Simulation summary

ScSbO₄ [Cmmm] by DFT (r2SCAN) → share of the positive part of the expansion at 300 K that modes with a negative Grüneisen parameter cancel, by r2SCAN 12 %, lowest thermal expansion in any direction at 300 K by r2SCAN 0.5 10⁻⁶/K, highest thermal expansion in any direction at 300 K by r2SCAN 6.2 10⁻⁶/K